* trigonal LiAcSe2 (P3m1): r²SCAN+rVV10 D_calc 5.33 g/cc, energy above the convex hull of competing phases 104 meV atom⁻¹, cohesive energy of the solid 4.63 eV per atom
* orthorhombic Mn2O3 (Fdd2): r²SCAN+U+rVV10 D_calc 5.24 g/cc, energy above the convex hull of competing phases 54 meV atom⁻¹; vs measured: Mn2O3 (cubic, Ia-3): density = 4.81 g/cm³ (specific gravity)
* Ba2CeO4 (Cmce): r²SCAN D_calc 5.98 g/cc, cohesive energy of the solid 6.02 eV per atom
* rhombohedral NaCu4Te2Se (R3m): r²SCAN D_calc 6.08 g/cc, energy above the convex hull of competing phases 75 meV atom⁻¹, cohesive energy of the solid 3.23 eV per atom, D(EF) 0.39 per eV per atom
* cubic K2CuIO6 (Fm-3m): r²SCAN+rVV10 D_calc 5.01 g/cc, energy above the convex hull of competing phases 136 meV atom⁻¹, cohesive energy of the solid 3.35 eV per atom, D(EF) 0.41 per eV per atom
* cubic Cs2BiGaBr6 (Fm-3m): rev-vdW-DF2 D_calc 4.47 g/cc, energy above the convex hull of competing phases 33 meV atom⁻¹
* tetragonal BaY2PdO5 (P4/mbm): r²SCAN D_calc 6.68 g/cc, cohesive energy of the solid 6.13 eV per atom
* hexagonal SrPd5 (P6/mmm): r²SCAN D_calc 9.24 g/cc, energy above the convex hull of competing phases -12 meV atom⁻¹, cohesive energy of the solid 4.10 eV per atom, D(EF) 0.87 per eV per atom; vs measured: density = 9.266 g/cm³ (Cu5Ca type)
* monoclinic LiCuNbBr7 (C2): r²SCAN+rVV10 D_calc 4.45 g/cc, energy above the convex hull of competing phases 12 meV atom⁻¹, cohesive energy of the solid 3.30 eV per atom
* monoclinic Ba3VO3(BO3) (P21): r²SCAN+U D_calc 5.26 g/cc, energy above the convex hull of competing phases 26 meV atom⁻¹
* tetragonal RbLiSe (P4/nmm): r²SCAN+rVV10 D_calc 3.65 g/cc, energy above the convex hull of competing phases -52 meV atom⁻¹, cohesive energy of the solid 3.11 eV per atom
* KVAs (P4/nmm): r²SCAN+rVV10 D_calc 3.72 g/cc, energy above the convex hull of competing phases 61 meV atom⁻¹, cohesive energy of the solid 3.48 eV per atom, D(EF) 0.29 per eV per atom